intermetallic Sr2PtCd [#160]
functional: r2SCAN
remark: doubtful
mean Fermi velocity: 4.817 10⁵ m/s

intermetallic TiNi2Pt [#123], ε_biax = +3% in the (001) plane, all other strains zero
functional: rSCAN
mean Fermi velocity: 1.871 10⁵ m/s

CrNi3 [Pmmm], +0.5% biaxial strain in the (001) plane
functional: PBEsol
mean Fermi velocity: 2.432 10⁵ m/s
largest spin moment on one atom: 0.001 μB
energy relative to the unstrained cell: 0.597 meV/atom
mean in-plane stress, positive in tension: 2.333 GPa
spin polarisation near the Fermi level: 3.76 %

TaGe [P63/mmc]
functional: LDA
remark: doubtful
mean Fermi velocity: 3.804 10⁵ m/s

intermetallic LaHg2Tl [#225]
functional: LDA
mean Fermi velocity: 6.033 10⁵ m/s
shear modulus (Hill average): 14.01 GPa
Young's modulus (Hill average): 39.30 GPa
elastic constant C11: 75.33 GPa
elastic constant C12: 63.26 GPa
elastic constant C44: 24.35 GPa

Heusler FeCo2Ge [#225]
functional: SOGGA
mean Fermi velocity: 2.086 10⁵ m/s
spin polarisation near the Fermi level: -68.75 %
largest spin moment on one atom: 2.757 μB

indium bismuth sulfide (In2BiS) [#166]
functional: HSEsol
remark: doubtful
mean Fermi velocity: 9.937 10⁵ m/s

Sn [#221]
functional: PBEsol
remark: doubtful
mean Fermi velocity: 13.37 10⁵ m/s
elastic constant C11: 134.0 GPa
elastic constant C12: 14.15 GPa

ordered W0.5Mo0.5Ni [#123]
functional: rMS-RPBEl
remark: doubtful
mean Fermi velocity: 3.563 10⁵ m/s

ruthenium silicide (RuSi) [#225]
functional: rSCAN
remark: doubtful
mean Fermi velocity: 3.710 10⁵ m/s

TaRu [Cmcm], on the lattice of TaCu
functional: HSE06
remark: doubtful
mean Fermi velocity: 3.939 10⁵ m/s

Ti3Sn [Pm-3m], -1.6% biaxial strain in the (001) plane
functional: LDA
mean Fermi velocity: 1.989 10⁵ m/s
energy relative to the unstrained cell: 0.802 meV/atom
mean in-plane stress, positive in tension: -0.567 GPa

AsSe [#194], under 4.5 GPa pressure
functional: r²SCAN+D3(BJ)
mean Fermi velocity: 6.161 10⁵ m/s
enthalpy relative to the Cmc21 structure: 324.0 meV/atom

Ba2IrAu [R3m]
functional: mTASK
mean Fermi velocity: 2.396 10⁵ m/s

intermetallic WCo2Ni [#123], [001] axis strained by +2.4%, remaining dimensions unchanged
functional: r²SCAN+rVV10
mean Fermi velocity: 2.426 10⁵ m/s

YBi [Pm-3m]
functional: HSE06
remark: doubtful
mean Fermi velocity: 4.424 10⁵ m/s